## oxygen interstitial (O_i) in amorphous In-Ga oxide with In:Ga = 1:5, charge -2, as an oxide ion, with O bonded to Ga at 1.89 Å, Ga at 1.92 Å, In at 2.02 Å
r²SCAN results
remark: a learned potential made the glass
highest harmonic wavenumber of the defect's atoms, with the host held: 709 cm-1
Bader charge of that O: -1.31 e

## amorphous SiO_x (x = 1.75) in a supercell of composition Si<sub>40</sub>O<sub>70</sub>, reaction Si-Si + HBr → Si-Br + H-Si of one molecule with one Si-Si bond, one 2.37 Å bond screened for low saddle-point energy, nearest neighbours 3 O plus 1 Si for the attacked Si and 3 O plus 1 Si for the leaving Si, whose remaining bonds lie 107°, 110° and 112° from this one
rev-vdW-DF2 on r2SCAN+rVV10 geometries results
remark: barely checked against measurements; the glass is a bond-switching model; other bonds change too; probably about 0.2 eV too low, to judge by coupled cluster on molecules
transition-state energy (relative to the free gas and the empty glass): 1.06 eV
activation barrier (from the molecule's lowest state beside the bond): 1.13 eV

## (0001)-oriented β-Si<sub>3</sub>N<sub>4</sub> with 6.0 NH<sub>2</sub> and 6.0 NH surface species per nm², gain peak (mostly the symmetric C-H stretch of CH3 bonded to C) in the infrared difference spectrum (after less before, reacting groups only, field normal to the surface, 20 cm-1 line width) of the step Ru(dmbd)(CO)3 → Ru(dmbd)(CO)2* + CO (dmbd = 2,3-dimethylbutadiene), cell area 1.5 nm²
r2SCAN+rVV10 results
remark: such values missed their lab check in r2SCAN+rVV10; the product may have lower forms
harmonic wavenumber: 3004 cm-1

## hexagonal lanthana, point defect Fe<sub>La</sub>, N↑ − N↓ equivalent to 7 μB at q = +2 and 6 μB at q = +1
HSE06 results
remark: the carrier changes its orbital on the way; one vibration describes it poorly; the host also self-traps holes; from an extrapolated curve; such barriers missed their lab check, and real ones can be far lower
classical capture barrier from the configuration-coordinate curves (hole capture at charge +1): 0.06 eV
Marcus capture barrier (hole capture at charge +1): 0.06 eV

## amorphous In-Zn oxide (In:Zn = 1:1), In atom (bonded to 5 O and 1 H; to 5 O without the defect; 2.08 Å from the defect) at an O vacancy with one H 3.4 Å away (charge -1; as H on metal; the missing O was bonded to 3 In and 1 Zn; the metals nearest to the vacant site are Zn at 1.6 Å, In at 1.9 Å, In at 1.9 Å, In at 2.8 Å and In at 3.4 Å)
r²SCAN results
remark: such values missed their lab check, which had only other elements; a learned potential made the glass; it may ionize in a larger cell; metals trap two of the electrons, and in HSE06 such forms are almost never as stable as charge +1
quadrupole coupling C_Q of ¹¹⁵In: -147 MHz
field-gradient asymmetry η: 0.69

## perovskite-type BaZrO<sub>3</sub> incorporating 1 In on the Zr sublattice and 1 H in the interstices per 8 formula units, lowest-energy configuration found, zero stress, space group Pm, pseudocubic axes a ≤ b ≤ c, single-domain response at 0 K and constant strain
PBEsol results
remark: not checked against measurements
permittivity between fields of ±1 MV/cm (along b): 54.1
polarization induced by 1 MV/cm (along b, in the stiffer sense): 4.71 μC/cm²
energy density stored at 1 MV/cm (along b, in the stiffer sense): 2.33 J/cm³
polarization induced by 1 MV/cm (along b, in the softer sense): 4.71 μC/cm²
energy density stored at 1 MV/cm (along b, in the softer sense): 2.34 J/cm³

## wurtzite AlN (P63mc), Si on Al's site next to Zr on Al's site, in its lowest form at each charge
HSE06 results
remark: not checked against measurements
change in formation energy at a hydrostatic volume change of -1.5% (charge +1, Fermi level at the valence band top): 121 meV
change in formation energy at a hydrostatic volume change of +1.5% (charge +1, Fermi level at the valence band top): -116 meV
change in formation energy at -2% biaxial strain in the (001) plane (charge +1, Fermi level at the valence band top): 236 meV
change in formation energy at +2% biaxial strain in the (001) plane (charge +1, Fermi level at the valence band top): -206 meV
change in formation energy at -1% strain under uniaxial stress along [100] in the most favourable orientation (charge +1, Fermi level at the valence band top): 6 meV
change in formation energy at +1% strain under uniaxial stress along [100] in the most favourable orientation (charge +1, Fermi level at the valence band top): -69 meV

## wurtzite gallium nitride (P6<sub>3</sub>mc), Mn<sub>Ga</sub>–S<sub>N</sub>, charge +1, Cs symmetry, local vibrational mode: the highest of 3, in a phonon gap
HSE06 at r2SCAN's lattice results
remark: its lab check passed, but had no case like this
harmonic wavenumber: 405 cm-1

## CH2CCHCCH adsorbed on Al/Cu-terminated η2-CuAl(001) (axes b < c < a)
optB88-vdW//rev-vdW-DF2 results
remark: the same calculation in rev-vdW-DF2 missed its lab check
adsorption energy (negative if bound): -3.25 eV
formation energy (against CH4(g) and H2(g)): 5.98 eV

## IGZO (P2/m), Hf<sub>In</sub>–W<sub>In</sub>, with cation order, pair on In (6×O, ⟨d⟩ = 2.19 Å) and In (6×O, ⟨d⟩ = 2.19 Å), m = 1 μB (q = +3), 2 μB (q = +2), metastable structure for q = +3
r²SCAN results
remark: the pair isn't bound at some charges; from an extrapolated curve; such barriers missed their lab check, and real ones can be far lower
classical capture barrier from the configuration-coordinate curves (electron capture at charge +3): 0.06 eV
Marcus capture barrier (electron capture at charge +3): 0.06 eV
Marcus capture barrier (hole capture at charge +2): 0.14 eV

## amorphous In-Zn-O with In:Zn = 2:1, O atom (neighbours Zn at 1.95 Å (which has 4 O), In at 2.10 Å (5 O), In at 2.16 Å (6 O), In at 2.28 Å (6 O)), melt-quench model no. 3, without defects
r2SCAN ΔSCF results
remark: not checked against measurements; a learned potential made the glass
core-level O 1s binding-energy shift (relative to its element's mean in the defect-free film): 0.33 eV

## bilayer of MoSiGeN4 (N-Si-N-Mo-N-Ge-N from the bottom) on MoSi2N4 sliding from AbBcBbA BcCaCcB to AbBcBbA CaAbAaC stacking, stacking listed bottom to top, anions in uppercase, layers strained to a common in-plane lattice constant
LDA results
remark: not checked against measurements
lattice constant: 2.902 Å
change in the electrostatic potential step (vacuum above minus below): -300.1 mV
switchable 2D polarization (half the magnitude of the change in the vertical dipole per area): 1.328 pC/m
sliding barrier (out of AbBcBbA BcCaCcB stacking): 10.60 meV per unit cell
sliding barrier per area (out of AbBcBbA BcCaCcB stacking): 1.453 meV/Å²
sliding barrier (out of AbBcBbA CaAbAaC stacking): 10.58 meV per unit cell

## the aqueous cleavage of the Si-Ge bond of Si(OH)F2-GeH3 (a cluster model of SiGe) by water, 3 further explicit waters, in pure water, associative path
ωB97M-V/SMD//B3LYP-D4 results
remark: this method missed its lab check; the change with temperature is unreliable; ωB97M-V's barriers for Ge and SiGe are far above those from measured etch rates
Gibbs energy barrier at 80 °C (largest rise from the reactants or any minimum reached first): 78.5 kJ/mol
log10 of the Eyring rate per bond in s⁻¹ (80 °C, in pure water): 1.3
Gibbs energy barrier at 160 °C (largest rise from the reactants or any minimum reached first): 91.8 kJ/mol
log10 of the Eyring rate per bond in s⁻¹ (160 °C, in pure water): 1.9

## gas-phase silyl group transfer between Ti(CH<sub>3</sub>)Cl<sub>3</sub> and SiH<sub>2</sub>Cl<sub>2</sub> producing Ti(SiHCl<sub>2</sub>)(CH<sub>3</sub>)Cl<sub>2</sub> and HCl
transition-state theory with Eckart tunneling on PW6B95-D3(BJ)//ωB97X-D3(BJ) results
remark: not checked against measurements
log10 of the rate constant in cm³ molecule⁻¹ s⁻¹ (100 °C, high-pressure limit): -40.5
log10 of the rate constant in cm³ molecule⁻¹ s⁻¹ (200 °C, high-pressure limit): -35.2
log10 of the rate constant in cm³ molecule⁻¹ s⁻¹ (300 °C, high-pressure limit): -31.6
log10 of the rate constant in cm³ molecule⁻¹ s⁻¹ (400 °C, high-pressure limit): -29.1

## Ir(EtCp)(cod) adsorbed on Ir(100), cod: 1,5-cyclooctadiene
rev-vdW-DF2 results
remark: this method missed its lab check on binding energies
harmonic free energy of adsorption at 10 Pa (200 °C): -0.42 eV
harmonic free energy of adsorption at 10 Pa (300 °C): -0.13 eV
harmonic free energy of adsorption at 10 Pa (400 °C): 0.16 eV

## SrTiO<sub>3</sub> glass, reaction Sr-O + NH3 → Sr-NH2 + H-O of one molecule with one Sr-O bond, transition state, typical 2.5 Å bond, attacked Sr [8 O], leaving O [1 Ti, 3 Sr, 94°, 106° and 114° to the bond]
r2SCAN+rVV10 results
remark: a learned potential made the glass; other bonds change too
Bader charge of the attacked Sr: 1.61 e
Bader charge of the leaving O: -1.31 e
Bader charge of the molecule's N: -1.44 e
Bader charge of the transferred H: 0.60 e